Calculated properties

When O interstitial defect in amorphous InGaZnO4 (at a site where it rests at charge 0 as a peroxide ion, with O bonded to Ga at 2.05 Å, and O bonded to In at 2.15 Å, In at 2.21 Å, In at 2.65 Å) is calculated with DD-PBE0 (remark: a learned potential made the glass; not checked against measurements, and a related check on crystals missed; a single hole may be bound too weakly; one site in one model), the effective correlation energy U is -0.62 eV.
When a Si vacancy near the SiO2/4H-SiC interface, with SiO2 on both polar faces (0.7 Å into the 4H-SiC from interface 1, the Si face, (0001), of 4H-SiC against SiO2, at a site bonded to 3 C + 1 O) is calculated with HISS (remark: one site in one model; includes a wider rearrangement of the stack; its rebonding leaves an atom further out short of a bond; not converged with the cell's size; a broken-symmetry spin state; the same calculation in HSE06 missed its lab check), the effective correlation energy U (charge -2) is 0.62 eV.
When an O vacancy near an interface of the HfO2/SiO2/Si(110) stack (0.6 Å into the amorphous SiO2 from interface 2, the first interface of SiO2 with HfO2, at a site bonded to 2 Hf + 1 Si) is calculated with hybrid DFT (HSE06) (remark: one site in one model; not converged with the cell's size; this method missed its lab check), the effective correlation energy U (charge +1) is -0.82 eV.
When interstitial H near the a-Al2O3/a-InGa3Zn2O8 interface (depth of 0.6 Å in amorphous Al2O3 from interface 1, 1 O neighbor(s) in charge state +1, 2 O neighbor(s) in charge state -1) is calculated with HISS (remark: one site in one model; the H stays a proton, with its electrons on the stack's own atoms; the same calculation in HSE06 missed its lab check), the effective correlation energy U (charge 0) is -3.32 eV.
When a Si dangling bond (backed by two Si and one O) near the interface of SiO2 on Si(001) under 1.5% biaxial compression (at a depth of 0.8 Å in the Si from interface 2) is calculated with DFT (r2SCAN) (remark: one site in one model; the same calculation in HSE06 failed its lab check), the effective correlation energy U (charge 0) is 0.77 eV.